Computed values

Au3BiInSn (space group R3), +5.4% shear deformation between [11-20] and [1-100]
functional: PET-OMAD-S (machine-learned potential)
total energy per atom referenced to zero strain: 1.458 meV atom⁻¹
τ_shear: 0.317 GPa

O1-NiO2 (space group P-3m1), +4.5% shear strain between [11-20] and [0001]
functional: LDA+U
remark: doubtful: it relaxed to a cell whose proportions differ from the given one's by over 8%
total energy per atom referenced to zero strain: 1.134 meV atom⁻¹
τ_shear: 0.899 GPa

O3PbTi (space group P21/m), ε_biax = -1.5% in the (100) plane
functional: r2SCAN-L
total energy per atom referenced to zero strain: 2.426 meV atom⁻¹
mean biaxial stress (tension positive): -1.137 GPa

GeMgO6Sc2 (space group P-3m1), ε_biax = +0.8% in the (0001) plane
functional: GAM
total energy per atom referenced to zero strain: 1.021 meV atom⁻¹
mean biaxial stress (tension positive): 1.734 GPa

ordered AlAs0.4P0.6 (space group R3m), ε_biax = +1.5% in the (0001) plane
functional: DFT (r2SCAN)
total energy per atom referenced to zero strain: 5.574 meV atom⁻¹
mean biaxial stress (tension positive): 2.715 GPa

AcBr2I (space group Cmcm), +3% uniaxial strain along [010], other dimensions held
functional: DFT (PBEsol)
total energy per atom referenced to zero strain: 3.389 meV atom⁻¹
uniaxial tensile stress (negative in compression): 0.958 GPa

BiCuOSe (space group P4/nmm), ε_biax = +1.5% in the (001) plane
functional: DFT (PBEsol)
total energy per atom referenced to zero strain: 3.193 meV atom⁻¹
mean biaxial stress (tension positive): 1.977 GPa

As2BiGa4P (space group I-4), ε_biax = +0.8% in the (110) plane
functional: PET-OMat-S (machine-learned potential)
total energy per atom referenced to zero strain: 1.283 meV atom⁻¹
mean biaxial stress (tension positive): 0.977 GPa

AlO3Y (space group Imma), -3% strain along [100], no Poisson relaxation
functional: PET-MAD-S 1.6 (machine-learned potential)
total energy per atom referenced to zero strain: 11.98 meV atom⁻¹
uniaxial tensile stress (negative in compression): -13.10 GPa

α-Ti (space group P63/mmc), +2.4% biaxial strain in the (10-10) plane, other dimensions held
functional: DFT (r2SCAN)
remark: doubtful
total energy per atom referenced to zero strain: 16.43 meV atom⁻¹

SrAg6F8 (space group R-3), -3% uniaxial strain along [1-100]
functional: DFT (r2SCAN)
total energy per atom referenced to zero strain: 0.426 meV atom⁻¹
uniaxial tensile stress (negative in compression): -0.279 GPa

ordered Zn0.5Hg0.5Te (space group P3m1), ε_biax = -3% in the (11-20) plane
functional: Stillinger-Weber (force field)
total energy per atom referenced to zero strain: 13.35 meV atom⁻¹
mean biaxial stress (tension positive): -2.344 GPa

HfSSe (space group P3m1), ε_biax = +2% in the (0001) plane
functional: PET-OMAD-S+D3(BJ) (machine-learned potential)
total energy per atom referenced to zero strain: 7.285 meV atom⁻¹
mean biaxial stress (tension positive): 2.678 GPa

Sb2Se2Te (space group R3m), -3% strain along [0001], no Poisson relaxation
functional: optB86b-vdW
total energy per atom referenced to zero strain: 4.291 meV atom⁻¹
uniaxial tensile stress (negative in compression): -1.646 GPa

Br2CsIn (space group R-3m), ε_biax = +0.75% in the (0001) plane
functional: CHGNet 0.3.0 (machine-learned potential)
total energy per atom referenced to zero strain: 0.097 meV atom⁻¹
mean biaxial stress (tension positive): 0.042 GPa

Bi5SbWO12 (space group P1), +3% biaxial strain in the (010) plane
functional: DFT (PBEsol)
total energy per atom referenced to zero strain: 10.21 meV atom⁻¹
mean biaxial stress (tension positive): 3.334 GPa